At the PW91 level, tetragonal Li4SrSe2Br2 [P4/mmm] (remark: doubtful: it includes the strain energy of another functional's geometry) shows a ΔHf of -1.65 eV atom⁻¹.

At the DFT-HSE06 level, rhombohedral MnSe [R-3m] ((0001) biaxial strain, ε = -2%) (remark: doubtful: it includes the strain energy of another functional's geometry) shows a total energy per atom referenced to zero strain of 14.53 meV atom⁻¹.